| Crystal | Space group | Theory | Result |
|---|---|---|---|
| La6WO12 | R-3 | r2SCANh | electronic permittivity 4.16; lowest optical vibration at Γ 86 cm⁻¹; highest vibration at Γ, with the longitudinal shift 775 cm⁻¹ |
| Mo3GdBaKO12 | C2 | HSE06, on the structure from r2SCAN+U | electronic permittivity 3.40 |
| Ca4Nb2O9 | P21/c | HSE06 | electronic permittivity 3.93; lowest optical vibration at Γ 77 cm⁻¹; highest vibration at Γ, with the longitudinal shift 821 cm⁻¹ |
| calcio-olivine (Ca2SiO4) | - | r²SCAN | electronic permittivity 2.82; lowest optical vibration at Γ 77 cm⁻¹; highest vibration at Γ, with the longitudinal shift 1013 cm⁻¹ |
| ErCsSiS4 | P212121 | HSEsol | electronic permittivity 4.25; lowest optical vibration at Γ 20 cm⁻¹; highest vibration at Γ, with the longitudinal shift 600 cm⁻¹ |
| ZnMg3Se4 | P-43m | r2SCANh | electronic permittivity 4.57; lowest optical vibration at Γ 80 cm⁻¹; highest vibration at Γ, with the longitudinal shift 342 cm⁻¹ |
| Ta2Ca2O7 | Fd-3m | HSE06 | electronic permittivity 4.12; lowest optical vibration at Γ 55 cm⁻¹; highest vibration at Γ, with the longitudinal shift 921 cm⁻¹ |
| TiMnLiO4 | P4322 | HSE06, on the structure from r2SCAN | electronic permittivity 4.34 |
| LaTa3O9 | Pnma | r2SCANh | electronic permittivity 4.87; lowest optical vibration at Γ 14 cm⁻¹; highest vibration at Γ, with the longitudinal shift 920 cm⁻¹ |
| ZnCo3Fe8O16 | P1 | HSE06, on the structure from r2SCAN+U | electronic permittivity 5.28 |
| LuPrO3 perovskite | - | r2SCANh | electronic permittivity 4.12; lowest optical vibration at Γ 70 cm⁻¹; highest vibration at Γ, with the longitudinal shift 646 cm⁻¹ |
| Nb4HfBa3O15 | P4bm | r2SCANh | electronic permittivity 4.65; lowest optical vibration at Γ 18 cm⁻¹; highest vibration at Γ, with the longitudinal shift 896 cm⁻¹ |
| Ga2SrS4 | Fddd | r2SCANh | electronic permittivity 4.66; lowest optical vibration at Γ 57 cm⁻¹; highest vibration at Γ, with the longitudinal shift 415 cm⁻¹ |
| Na2CdSnS4 | I-4 | HSEsol | electronic permittivity 4.07; lowest optical vibration at Γ 73 cm⁻¹; highest vibration at Γ, with the longitudinal shift 389 cm⁻¹ |
| Sc2(SeO3)2(SeO4) | P21/c | r2SCANh | electronic permittivity 3.14; lowest optical vibration at Γ 45 cm⁻¹; highest vibration at Γ, with the longitudinal shift 1000 cm⁻¹ |
| AgAlTeS | Cc | HSEsol | electronic permittivity 6.36; lowest optical vibration at Γ 39 cm⁻¹; highest vibration at Γ, with the longitudinal shift 470 cm⁻¹ |